{"formula": "a-InGaZnO4 model prepared by cooling at 3 K/ps", "case": "In atom (neighbours O at 2.07, 2.11 and 2.18 Å; H at 1.70 Å; nearest metal Ga at 3.32 Å; 1.7 Å from the defect) at interstitial H (charge -1; as H on metal; nearest metals In at 1.7 Å, Zn at 2.5 Å, Ga at 2.7 Å, Ga at 2.7 Å and Ga at 3.6 Å)", "xc": "DFT (r2SCAN)", "remark": "such values missed their lab check, which had only other elements; a learned potential made the glass; usually not the lowest form at this charge; includes a lasting rearrangement of the glass", "quadrupole coupling C_Q of ¹¹⁵In [MHz]": -470, "field-gradient asymmetry η": 0.34}